DFT results

crystal, case, theory, lattice constant a [Å], lattice constant b [Å], mean distance to the nearest neighbour [Å], height between the outermost atoms [Å]
Ta, "(110)-cut slab, about 9 Å thick", GGA-PBE, 3.319, 4.693, 2.789, 6.827